Simulation summary

HSE predicts that N on O's site next to a vacancy of O in monoclinic ZrO2 in P21/c (charge 0, spin 1/2, on the O site with 4 Zr at a mean 2.21 Å and the O site with 3 Zr at a mean 2.09 Å, about C1 symmetry) has a total spin population on the N atoms of 0.05 electrons, a total spin population on the O atoms of 0.26 electrons and a total spin population on the Zr atoms of 0.69 electrons.
PBEsol on HSE06 geometries gives Si on N's site next to a vacancy of N in beta-Si3N4 in P63/m (charge -3, spin 1/2, on the N site with 3 Si at a mean 1.74 Å and the N site with 3 Si at a mean 1.74 Å, about C1 symmetry) a total spin population on the N atoms of 0.29 electrons and a total spin population on the Si atoms of 0.71 electrons.
r2SCAN on HSE06 geometries gives N on Si's site next to Sn on Si's site in diamond cubic Si in Fd-3m (charge 0, spin 1/2, about C3v symmetry) a total spin population on the N atoms of 0.12 electrons, a total spin population on the Si atoms of 0.54 electrons and a total spin population on the Sn atoms of 0.34 electrons.
PBEsol on HSE06 geometries predicts that a P-for-Si substitution (P(Si)) in N₂OSi₂ in #36 (spin-1/2 center with charge -2 and roughly C1 symmetry) (remark: this charge is never the stable one) has a total spin population on the N atoms of 0.23 electrons, a total spin population on the O atoms of 0.10 electrons, a total spin population on the P atoms of 0.61 electrons and a total spin population on the Si atoms of 0.06 electrons.
HSE predicts that a N interstitial defect (Nᵢ) in wurtzite OZn in #186 (net charge +1, S = 1 spin state, roughly Cs-symmetric) has a total spin population on the N atoms of 1.16 electrons, a total spin population on the O atoms of 0.71 electrons and a total spin population on the Zn atoms of 0.13 electrons.
r2SCAN on HSE06 geometries predicts that interstitial N in alpha-quartz SiO2 in P3221 (charge -2, spin 1/2, about C1 symmetry) (remark: this charge is never the stable one) has a total spin population on the N atoms of 0.70 electrons, a total spin population on the O atoms of 0.30 electrons and a total spin population on the Si atoms of -0.01 electrons.